PET-OMAD-S (machine-learned potential) predicts that tetragonal TaV (#129) (superlattice, 2/2 stacking) has an atomic volume of 15.4 Å³/atom.
HSE06 gives tetragonal MgScSn<sub>2</sub> (#123) an atomic volume of 22.7 Å³/atom.
PET-MAD-S 1.6 (machine-learned potential) predicts that tetragonal ordered LaIn<sub>0.5</sub>Ga<sub>0.5</sub> (#123) has an atomic volume of 28.6 Å³/atom.
r2SCAN gives trigonal K<sub>3</sub>Ta<sub>2</sub>BiO<sub>9</sub> (#164) ((0001) biaxial strain, ε = +1.5%) an atomic volume of 13.5 Å³/atom.